Calculated properties

bare Ru(0001) surface, reaction Hf(NEtMe)4 → C12H31HfN4* + H* (by C-H scission; Hf(NEtMe)4 = tetrakis(ethylmethylamido)hafnium) at a full inhibitor layer of butanal (bound by butanal → C4H7O* + ½ H2; 3.8 per nm²), surface cell area 1.57 nm², p = 10 Pa / transition-state theory on r2SCAN+rVV10 (remark: not checked against measurements; an unconfirmed saddle; the inhibitors move aside, over an unknown barrier; with estimated vibrations) / Ea(from adsorbed state, 250 °C) in the Arrhenius rate law 1.05 eV / log10 of the prefactor of the reaction from the adsorbed state in s⁻¹ at 250 °C 9.7 / base-10 logarithm of the unimolecular rate constant from the adsorbed state in s⁻¹ at 250 °C -0.4 / lg(k_rev/s⁻¹), T = 250 °C 10.1 / log10 of the reactive sticking probability at 250 °C -13.8
silicon (Si), substitutional Y, net charge +1 e / r2SCAN (remark: such values missed their lab check; one k-point can split like atoms by about 0.3 eV; the frozen core may make Si's shifts 10 to 20% too large) / initial-state Si 2p core-level binding-energy shift relative to the perfect crystal, averaged over 2 atoms 2.7 Å from the defect center 0.39 eV / initial-state Si 2p core-level binding-energy shift relative to the perfect crystal, averaged over 2 atoms 2.9 Å from the defect center -0.48 eV / initial-state Si 2p core-level binding-energy shift relative to the perfect crystal, averaged over 4 atoms 3.3 Å from the defect center 0.59 eV / initial-state Si 2p core-level binding-energy shift relative to the perfect crystal, averaged over 2 atoms 3.7 Å from the defect center 0.60 eV / initial-state Si 2p core-level binding-energy shift relative to the perfect crystal, averaged over 2 atoms 4.0 Å from the defect center 0.11 eV / initial-state Si 2p core-level binding-energy shift relative to the perfect crystal, averaged over 2 atoms 4.2 Å from the defect center 0.39 eV